First-principles data

a HgSbP(111) slab (C2) was studied in r²SCAN+rVV10, where its surface energy equals 0.44 J/m².
Within r²SCAN+rVV10, an In7Te(100) slab (Cmmm) is found to have a surface energy of 0.36 J/m².
Within r²SCAN+rVV10, a GeI3(22-49) slab (R-3) is found to have a surface energy of 0.13 J/m².
Within r2SCAN meta-GGA, a Zr4ZnO2(131) slab (Cmcm) is found to have a surface energy of 1.60 J/m².
Within r²SCAN+rVV10, a Cd2Sn2As3P(110) slab (C2) is found to have a surface energy of 0.81 J/m².
Within r2SCAN meta-GGA, the (310) surface of Cu2SnTe2S (Cmc21) is found to have a surface energy of 0.28 J/m².
Within r2SCAN meta-GGA, a Zr2Ir(321) slab (I4/mcm) is found to have a surface energy of 1.99 J/m².
Within r2SCAN meta-GGA, a TbAgGa2(211) slab (Pnma) is found to have a surface energy of 1.12 J/m².
Within r2SCAN meta-GGA, a CaNiIn5(112) slab (P4/mmm) (no spin) is found to have a surface energy of 0.65 J/m².
Within r²SCAN+rVV10, a HfTe(001) slab (P4/nmm) is found to have a surface energy of 0.27 J/m².
Within r2SCAN meta-GGA, a CaAlSiN3(110) slab (Cc) (remark: may be polar) is found to have a surface energy of 1.83 J/m².
Within r2SCAN meta-GGA, a CoAlSi(010) slab (P21/m) (no spin) is found to have a surface energy of 1.70 J/m².